Computed values

crystal & symmetry & case & theory & result \\
\hline
FePt8 & I4/mmm, #139 & - & SOGGA & density of states within about 0.2 eV of the Fermi level 0.951 states/eV per atom; spin polarisation near the Fermi level -3.32 %; largest spin moment on one atom 3.218 μB \\
AuIn2 & Fm-3m & - & SCAN+rVV10 & density of states within about 0.2 eV of the Fermi level 0.281 states/eV per atom; mean Fermi velocity 12.95 10⁵ m/s \\
Nb2Co2In & P4/mbm, #127 & under uniaxial strain of -1.5% in the [100] direction & DFT (PBEsol) & density of states within about 0.2 eV of the Fermi level 0.711 states/eV per atom; energy relative to the unstrained cell 2.005 meV/atom; uniaxial stress, positive in tension -2.739 GPa \\
CoRhCl6 & R-3 & - & r2SCAN+SOC & density of states within about 0.2 eV of the Fermi level 0.632 states/eV per atom; largest spin moment on one atom 2.627 μB; largest orbital moment on one atom, in size 0.084 μB \\
Ti4MoRu3 & P4/mmm & - & rSCAN & density of states within about 0.2 eV of the Fermi level 0.579 states/eV per atom \\
Zr3Pt2Si4 & C2/m & +1.5% biaxial strain in the (010) plane, other dimensions held & revTPSS & density of states within about 0.2 eV of the Fermi level 0.304 states/eV per atom; energy relative to the unstrained cell 8.576 meV/atom; mean in-plane stress, positive in tension 5.346 GPa \\
B11 TiAu & P4/nmm, #129 & +2% biaxial strain parallel to (001) & LDA+SOC & density of states within about 0.2 eV of the Fermi level 0.577 states/eV per atom; mean Fermi velocity 3.606 10⁵ m/s \\
PbSiGe6 & I-4, #82 & -1.5% biaxial strain parallel to (110) & DFT (PBEsol) & density of states within about 0.2 eV of the Fermi level 0.033 states/eV per atom; energy relative to the unstrained cell 4.786 meV/atom; mean in-plane stress, positive in tension -2.104 GPa \\